According to DFT-PBEsol, Al2BaO6Ti in R32, rhombohedral has a hole mass (harmonic mean over directions) of 0.938 m_e.